Formula, Method, Remark, Result
Sn₀.₈Zr₀.₁₂In₀.₀₈O₁.₉₆ glass, r2SCAN with HSE06's shift, a learned potential made the glass, theoretical band gap energy by the Tauc method 2.65 eV; index of refraction (n) for 633 nm light 2.073
Ta₀.₇₇Ti₀.₁₇Hf₀.₀₆O₂.₃₈₅ glass, r2SCAN with HSE06's shift, a learned potential made the glass, theoretical band gap energy by the Tauc method 4.48 eV; index of refraction (n) for 633 nm light 2.116
Si₀.₆₁Al₀.₃₉OxNy glass (N/(N+O) = 0.17), r2SCAN with HSE06's shift, a learned potential made the glass, theoretical band gap energy by the Tauc method 5.65 eV; index of refraction (n) for 633 nm light 1.630
Hf₀.₄La₀.₂₅Ti₀.₂₅Al₀.₁O₁.₈₂₅ glass, r2SCAN with HSE06's shift, a learned potential made the glass, theoretical band gap energy by the Tauc method 4.52 eV; index of refraction (n) for 633 nm light 2.090
amorphous Si45Sb22Te33, r2SCAN with HSE06's shift, "a learned potential made the glass; this method failed a lab check: Tauc gap, between like materials", theoretical band gap energy by the Tauc method 0.594 eV
Sn₀.₇₄Si₀.₁₁W₀.₀₈In₀.₀₇O₂.₀₄₅ glass, r2SCAN with HSE06's shift, a learned potential made the glass, theoretical band gap energy by the Tauc method 3.02 eV; index of refraction (n) for 633 nm light 2.002
amorphous Sb54Se46, r2SCAN with HSE06's shift, "a learned potential made the glass; this method failed a lab check: Tauc gap, between like materials", theoretical band gap energy by the Tauc method 0.622 eV
amorphous Zr33Hf26Al23Ta18 oxide, r2SCAN with HSE06's shift, a learned potential made the glass, theoretical band gap energy by the Tauc method 4.98 eV; index of refraction (n) for 633 nm light 2.064
Hf₀.₅₃Al₀.₃₈Ta₀.₀₉O₁.₈₅₅ glass, r2SCAN with HSE06's shift, a learned potential made the glass, theoretical band gap energy by the Tauc method 5.20 eV; index of refraction (n) for 633 nm light 1.955
Si₀.₇₉Na₀.₂₁O₁.₆₈₅ glass, r2SCAN with HSE06's shift, a learned potential made the glass, theoretical band gap energy by the Tauc method 6.65 eV; index of refraction (n) for 633 nm light 1.483
Hf₀.₈₇Mg₀.₁₃OxNy glass (N/(N+O) = 0.26), r2SCAN with HSE06's shift, a learned potential made the glass, theoretical band gap energy by the Tauc method 3.75 eV; index of refraction (n) for 633 nm light 2.264
Hf₀.₄₈Sc₀.₃₆La₀.₁₆O₁.₇₄ glass, r2SCAN with HSE06's shift, a learned potential made the glass, theoretical band gap energy by the Tauc method 5.47 eV; index of refraction (n) for 633 nm light 2.091
amorphous Si58Al36P6 oxide, r2SCAN with HSE06's shift, a learned potential made the glass, theoretical band gap energy by the Tauc method 6.64 eV; index of refraction (n) for 633 nm light 1.499
amorphous Hf60W40 oxide, r2SCAN with HSE06's shift, a learned potential made the glass, theoretical band gap energy by the Tauc method 4.12 eV; index of refraction (n) for 633 nm light 2.003
In₀.₄₃Sn₀.₃₈Si₀.₁₉O₁.₇₈₅ glass, r2SCAN with HSE06's shift, a learned potential made the glass, theoretical band gap energy by the Tauc method 2.63 eV; index of refraction (n) for 633 nm light 1.973
Ge₄₃Se₄₀Te₁₇ glass, r2SCAN with HSE06's shift, "a learned potential made the glass; this method failed a lab check: Tauc gap, between like materials", theoretical band gap energy by the Tauc method 0.909 eV